Calculated properties

We ran HISS on a $\mathrm{Pb_{Hf}}$ center in baddeleyite-type HfO$_2$ (N↑ − N↓ equivalent to 1 μB at q = -1 and 0 μB at q = -2) (remark: one charge is never the lowest (negative U); such values missed their lab check) and found that its emission width at 0 K (electron capture at charge -1) is 0.62 eV.
We ran r2SCAN meta-GGA on the $\mathrm{B_{Si}}$-$\mathrm{Va_{Si}}$ complex in 4H-SiC (hh configuration (hexagonal Si site + hexagonal Si site), total magnetic moment 2 μB for q = -1 and 3 μB for q = -2, metastable configuration for q = -1) (remark: may be a broken-symmetry spin state; the spin is unsure; the pair isn't bound at some charges; such values missed their lab check) and found that its emission width at 0 K (electron capture at charge -1) is 0.31 eV and its emission width at 0 K (hole capture at charge -2) is 0.31 eV.
When a $\mathrm{Ag_{i}}$ center in β-Si$_3$N$_4$ (P6$_3$/m) (N↑ − N↓ equivalent to 1 μB at q = -2 and 0 μB at q = -3) is calculated with HSE06 hybrid DFT (remark: one charge is never the lowest (negative U); such values missed their lab check), the emission width at 0 K (hole capture at charge -3) is 0.57 eV.